First-principles data

compound  case  theory  remark  log10 of the surface reaction rate constant in s⁻¹ at 25 °C, from the adsorbed state  log10 of the surface reaction rate constant in s⁻¹ at 250 °C, from the adsorbed state  log10 of the surface reaction rate constant in s⁻¹ at 600 °C, from the adsorbed state
Si(110) with one H on each top Si atom  etch step I(g) → I (on its neighbour Si), with the surface's Si-Si parted (the first reaction of I• near the Si-Si chain bond of (*Si)(*SiH)2SiI), surface unit cell of 1.25 nm²  transition-state theory on HSE06-D3(BJ)//r2SCAN+rVV10 with a CCSD(T) cluster correction  this method missed its lab check on barriers; a barrierless path may exist; another bond may react more easily; semilocal DFT tends to lower or remove radicals' barriers  7.0  9.6  10.9